First-principles data

## VMn5Si2 (vanadium manganese silicide) (R-3m)
DFT (r2SCAN) results
net magnetic moment: 0.00 μB/atom

## Cu1 O7 Ra1 Te2 (Ama2)
r2SCAN+U results
sizes of spin moments (with spin-orbit coupling, Cu): 0.71 μB